At the RPBE level, a v_Al center in Re2Al (#139) (remark: the same calculation in r2SCAN missed its lab check on diffusion in compounds) shows an in-plane migration energy E_m (⊥ c) of 2.96 eV and a sum of defect formation energy and basal-plane migration barrier, stoichiometric crystal at 300 °C of 5.59 eV.

According to PBEsol on r²SCAN geometries, Pt diffusion by exchange with a vacancy in NiAl (#221) (replacing nickel, with a nickel-site vacancy as its partner) (remark: not checked against measurements; activation energies built on it missed their lab check) has a barrier to long-range 3D migration of 2.93 eV and an E_saddle,max (solute hops) − E_min (solute–vacancy pair) of 2.93 eV.

At the PBEsol on r²SCAN geometries level, Au diffusion by exchange with a vacancy in MoSi2 (#139) (replacing silicon, with a silicon-site vacancy as its partner) (remark: not checked against measurements; activation energies built on it missed their lab check) shows an activation energy for migration within the (001) plane of 0.70 eV, an upper bound on the migration barrier for three-dimensional diffusion of 1.84 eV and an E_saddle,max (solute hops) − E_min (solute–vacancy pair) of 0.20 eV.

According to DFT (PBEsol), diffusion of interstitial Li in CuAu-I ordered InGaAs2 (#115) (an ordered alloy, path: the lowest for long-range travel within one plane, charge +1) (remark: not checked against measurements) has an E_mig of 0.48 eV.

According to r2SCAN meta-GGA, La diffusion by exchange with a vacancy in Ir (#225) (replacing iridium, with an iridium-site vacancy as its partner) (remark: not checked against measurements) has a barrier to long-range 3D migration of 2.59 eV and an E_saddle,max (solute hops) − E_min (solute–vacancy pair) of 2.59 eV.

At the r2SCAN meta-GGA level, Ag diffusion by exchange with a vacancy in TiB2 (#191) (replacing titanium, with a titanium-site vacancy as its partner) (remark: not checked against measurements; activation energies built on it missed their lab check) shows an activation energy for migration within the (001) plane of 5.19 eV, an upper bound on the migration barrier for three-dimensional diffusion of 8.83 eV and an E_saddle,max (solute hops) − E_min (solute–vacancy pair) of 1.08 eV.

At the HSE06 hybrid DFT level, diffusion of interstitial Mn in anatase TiO2 (path: the lowest for long-range travel, charge +3) (remark: not checked against measurements) shows an E_mig of 1.00 eV and a volume of migration, defined as +∂E_m/∂p of 1.5 Å³.

According to r2SCAN meta-GGA, the Pd adatom on Pd-terminated Fe2P-type Pd2Si(11-20) (ideal cut, lowest-energy termination) (remark: this method missed its lab check on pure metals' adatoms; a lower path may exist; this ideal face wouldn't be stable in equilibrium; the crystal distorts easily, so it may depend on the cell) has a hopping barrier across [001] of 1.21 eV.

According to DFT (PBEsol), v_Co-mediated Nb_Co diffusion in fluorite-type CoSi2 (path: the lowest for long-range travel) (remark: not checked against measurements) has an E_mig of 2.54 eV.

At the RPBE level, a Si_i center in CaSi2 (#166) (remark: the same calculation in r2SCAN missed its lab check on diffusion in compounds) shows an in-plane migration energy E_m (⊥ c) of 0.13 eV and a sum of defect formation energy and basal-plane migration barrier, stoichiometric crystal at 300 °C of 2.16 eV.

At the DFT (PBEsol) level, diffusion of interstitial Mg in diamond cubic Si (#227) (path: the lowest for long-range travel, charge +2) shows an E_mig of 1.04 eV.

At the RPBE on r²SCAN geometries level, Co diffusion by exchange with a vacancy in TaSi2 (#180) (replacing tantalum, with a tantalum-site vacancy as its partner) (remark: not checked against measurements; an upper bound; a lower path may be missing; activation energies built on it missed their lab check) shows a migration energy along [001] of 4.99 eV, an upper bound on the migration barrier for three-dimensional diffusion of 5.22 eV and an E_saddle,max (solute hops) − E_min (solute–vacancy pair) of 2.82 eV.